According to RPBE, TlSe-type indium monotelluride(110) has an E$_{vac}$ − E$_{VBM}$ of 4.28 eV. At the DFT-HSE06 level, cesium tungstate (Cs$_2$WO$_4$) (Pnma, #62) shows a calculated E$_{gap}$ of 6.56 eV.